Simulation summary

crystal	symmetry	functional	result
Cd₃AsBr₃	Pm	PBEsol	hole conductivity effective mass (directional harmonic mean) 0.217 m0; Hill shear modulus 6.04 GPa; E_Hill 16.01 GPa; Poisson's ratio (Voigt–Reuss–Hill average) 0.326; polycrystalline longitudinal elastic wave velocity vl 2.257 km/s
NaCdP (sodium cadmium phosphide)	P6₃/mmc	r2SCAN	hole conductivity effective mass (directional harmonic mean) 0.143 m0